Computed values

MoSeTe (P-6m2) by r²SCAN+D3(BJ) => formation enthalpy -0.50 eV per atom
monoclinic TaNb₂CO₂ (Cm) by DFT-PBE => formation enthalpy -1.21 eV per atom
rhombohedral ordered Sn₀.₂Si₀.₃Ge₀.₅ (R3m) by SevenNet-l3i5 (machine-learned potential) => formation enthalpy 0.05 eV per atom
orthorhombic InBN₂ (Pmn2₁) by DFT (LDA) => formation enthalpy -0.36 eV per atom
NaCl-type SnAs by AM05 => formation enthalpy -0.09 eV per atom
trigonal ordered AlSe₀.₇₅S₀.₂₅ (P3m1) by DFT (LDA) => formation enthalpy -0.78 eV per atom
orthorhombic La₂Rh₃Ni₂B₄ (Fmmm) by DFT-PBE => formation enthalpy -0.55 eV per atom
cubic Cs₂AgGaCl₆ (Fm-3m) by AM05 (remark: doubtful: it includes the strain energy of another functional's geometry) => formation enthalpy -1.31 eV per atom
In4Ga2P3Sb3 (P3m1) by DFT (LDA) (remark: doubtful: it includes the strain energy of another functional's geometry) => formation enthalpy -0.13 eV per atom
monoclinic CoCu (P2/m) by DFT-PBEsol => formation enthalpy 0.14 eV per atom
hexagonal NbMoN₂ (P-6m2) by DFT-PBE => formation enthalpy -0.62 eV per atom
tetragonal SrIn₂Ag (P4/mmm) by PBE+D4 (remark: doubtful: it includes the strain energy of another functional's geometry) => formation enthalpy -0.21 eV per atom
tetragonal MgTaNbO₆ (P-42₁m) by DFT-PBEsol => formation enthalpy -2.84 eV per atom
Na4RuO4 (I4/m) by revPBE (remark: doubtful: it includes the strain energy of another functional's geometry) => formation enthalpy -1.19 eV per atom
cubic perovskite CsCdF3 (Pm-3m) by DFT (LDA) => formation enthalpy -2.65 eV per atom
orthorhombic TiP₂S₆ (Fdd2) by revPBE => formation enthalpy -0.66 eV per atom
Mo2SSe3 (P-3m1), P-3m1 order with 20% unlike pairs by DFT (LDA) (remark: doubtful: it includes the strain energy of another functional's geometry) => formation enthalpy -0.78 eV per atom
orthorhombic Zr₂N₂ClBr (Pmm2) by PBE+D3(BJ) => formation enthalpy -1.83 eV per atom
HfCo3P2 (P6/mmm) by revPBE => formation enthalpy -0.62 eV per atom
Hf2MoNbO8 (Amm2) by revTPSS (remark: doubtful: it includes the strain energy of another functional's geometry) => formation enthalpy -2.75 eV per atom
orthorhombic PdAuSn₈ (C222) by DFT-PBE (remark: doubtful: it includes the strain energy of another functional's geometry) => formation enthalpy -0.14 eV per atom
brownmillerite-type Sr₂In₂O₅ by DFT-r2SCAN => formation enthalpy -2.39 eV per atom
hexagonal W₂MoTaS₈ (P-6m2) by PBE+D3(BJ) => formation enthalpy -1.02 eV per atom
cubic ordered HgTe₀.₇₅Se₀.₂₅ (P-43m) by PET-OMAD-S (machine-learned potential) => formation enthalpy -0.14 eV per atom